substitutional defect Sb_Sn in an unsupported 1T-SnS2 sheet one monolayer thick was studied in HSE06, where its most stable charge with Fermi level in mid gap equals 1 e, its highest stable charge equals 1 e and its lowest stable charge equals -1 e.
HfCl4 adsorbed on a full inhibitor layer of butylphosphonic acid (bound by BuPO3H2 + OH* → PC4H10O3* + H2O; 3.4 per nm²), less one molecule per cell, on a-MoO3 with 4.1 OH/nm² (Mo native oxide model) (1.46 nm² of surface per supercell) was studied in optB88-vdW//r2SCAN+rVV10 (remark: not checked against measurements; includes a rearrangement of the surface; one patch of a glass that a learned potential made; the reference layer relaxed to a lower form), where its molecular adsorption energy (negative if bound) equals -1.34 eV.